According to r²SCAN ΔSCF on r²SCAN+rVV10 geometries, a surface Ru atom (bonded to 6 Al and 4 Ru, and to N of the adsorbate; 0.1 Å above the adsorbate-free surface's top heavy atom) beside intact adsorbed pyridine on bare (110) face of RuAl (areal coverage of 1.00 per square nanometer) (remark: its lab check passed, but had no case like this) has a Ru 3d5/2 CLS relative to the substrate component of 0.22 eV, an initial-state Ru 3d5/2 chemical shift referenced to the substrate signal of 0.33 eV and a Ru 3d5/2 core-level shift from the substrate line (final-state part only) of -0.11 eV.